Computed values

According to MACE-MPA-0 (machine-learned potential), W2TaTi2N5 (space group P3m1, trigonal) has a single-crystal elastic constant C44 of 94.90 GPa, a Poisson's ratio from the Hill-averaged bulk and shear moduli of 0.319, a vL (polycrystal) of 6.840 km/s, a shear sound speed (polycrystalline) of 3.526 km/s and a θD^el of 545.5 K.